1. LaYCo [Immm], at 6 GPa: PET-OMat-S (machine-learned potential) cell volume per atom 23 Å3/atom
2. CuIrZr [Cmcm, No. 63]: HSE06 calculated bandgap energy 0.0 eV
3. BaHfN2O8 [C2/m, No. 12]: PBEsol (remark: without LO-TO splitting) highest phonon wavenumber at q = 0 (without LO–TO splitting) 1074 cm^-1
4. ClN3 [Cmc2_1, No. 36], at 8 GPa: optB88-vdW calculated minimum vertical band gap 1.934 eV